Simulation summary

- Mg2HfO4 (space group Fd-3m), neutral missing magnesium atom, 28-atom cell, from the pure elements: rMS-RPBEl defect formation enthalpy ΔHf 8.7 eV